Computed values

Compound, Space group, System, Method, Remark, Result, experiment
rock-salt SrO, Fm-3m, "Ca substituting for Sr, 1 in 16", DFT-r2SCAN, -, substitutional energy -0.2 eV, -
Hf3Ti2W3C4, "P3m1, trigonal", -, r²SCAN+SOC, -, average DOS within approximately ±0.4 eV of the Fermi level 0.716 states/eV per atom, -
Mg2YPd, "Cmcm, orthorhombic", "palladium-site copper (Cu_Pd), 1 out of 6", BEEF-vdW, -, average DOS within approximately ±0.4 eV of the Fermi level 0.591 states/eV per atom, -
Ba2InReO6, "Fm-3m, cubic", "indium-site lead (Pb_In), 1 out of 4", MS-PBEl, -, average DOS within approximately ±0.4 eV of the Fermi level 0.299 states/eV per atom; spin polarization ratio near the Fermi energy 92.34 %; net μ_spin per cell 7 μB; maximum local spin moment 1.873 μB, -
Mg2Cd3S5 (010) surface, "Imm2, orthorhombic", 10.2 Å slab, HISS+SOC, -, calculated electronic band gap 3.4 eV, -
Ir3Si, "I4/mcm, tetragonal", "iridium-site indium (In_Ir) (13-fold site), 1 out of 24", DFT-HSE06, -, average DOS within approximately ±0.4 eV of the Fermi level 0.359 states/eV per atom, -
Mg3Ag3Zn2, Immm, "(100) surface, 8.3 Å film", DFT-r2SCAN, doubtful, average DOS within approximately ±0.2 eV of the Fermi level 0.253 states/eV per atom, -
Mn3Rh2Pt, "P-3m1, trigonal", -, DFT-r2SCAN, without LO-TO splitting, maximum zone-center phonon frequency (no LO-TO splitting) 244 cm⁻¹, -
PbGe4SeSTe3, "Cm, monoclinic", -, DFT-r2SCAN, -, volume 27 Å³/atom, -
MgGeP2, I-42d, "Au substituting for Mg, 1 in 10", DFT-HSE06, "doubtful: a missing or small moment may come from starting with too little spin, or none", calculated maximum gap around the Fermi energy 1.296 eV; calculated occupied-unoccupied gap 0.000 eV, "undoped MgGeP2 (sphalerite, F-43m): band gap = 2.0 eV"
VMo2 (001) surface, "I4/mmm, tetragonal", 9.2 Å slab, HISS, doubtful: it includes the strain energy of another functional's geometry, surface energy γ 4.3 J m-2, -
NaLiBe2P2, P-3m1, "neutral Li vacancy, 54-atom cell, from the pure elements", PBEsol+D3(BJ), doubtful: it includes the strain energy of another functional's geometry, formation energy E_f 2.7 eV, -
Ca2AuZn4Si3, P-4m2, "neutral Au interstitial, 30-atom cell", vdW-DF3-opt1, -, average DOS within approximately ±0.4 eV of the Fermi level 0.235 states/eV per atom, -
Nb3Au2, "I4/mmm, tetragonal", -, rMS-RPBEl, -, average DOS within approximately ±0.4 eV of the Fermi level 0.639 states/eV per atom, -
PbFCl-type BaFI, -, "neutral fluorine interstitial (F_i), 24-atom simulation cell, with respect to the elemental phases", vdW-DF2, doubtful: it includes the strain energy of another functional's geometry, formation energy E_f -1.5 eV, -
Y8Sn5Bi, "I-4, tetragonal", -, DFT-PBEsol, -, average DOS within approximately ±0.4 eV of the Fermi level 0.660 states/eV per atom, -
Ta3W2Mo, "Pm, monoclinic", "neutral tantalum-site vacancy (V_Ta) (next to 5 Ta and 3 W), 36-atom simulation cell, with respect to the elemental phases", optB88-vdW, doubtful: it includes the strain energy of another functional's geometry, formation energy E_f 3.4 eV, -
Sc5Si3, "P63/mcm, hexagonal", "scandium-site zirconium (Zr_Sc) (8-fold site), 1 out of 30", MS1, doubtful: it includes the strain energy of another functional's geometry, substitutional energy 0.1 eV, -
Sc3As2S, "Immm, orthorhombic", -, DFT (LDA), doubtful: it includes the strain energy of another functional's geometry, formation energy -1.7 eV per atom, -
Zr3IrN, "Cmcm, orthorhombic", "neutral zirconium-site vacancy (V_Zr) (14-fold site), 30-atom simulation cell, with respect to the elemental phases", DFT-PBEsol, -, formation energy E_f 4.2 eV, -
NbRh, "Pmma, orthorhombic", "rhodium-site cadmium (Cd_Rh) (site 1 of 2), 1 out of 12", MACE-MPA-0 (machine-learned potential), -, substitutional energy 1.8 eV, -
Sc2BiS, R-3m, -, DFT-HSE06, doubtful: it includes the strain energy of another functional's geometry, formation energy -1.4 eV per atom, -
La2Pt2Ge3, "P21/m, monoclinic", "lanthanum-site yttrium (Y_La) (9-fold site), 1 out of 8", DFT-PBEsol, -, average DOS within approximately ±0.4 eV of the Fermi level 0.407 states/eV per atom, -
Hf2TiN2, "C2/m, monoclinic", -, SCAN, doubtful: it includes the strain energy of another functional's geometry, formation energy -1.7 eV per atom, -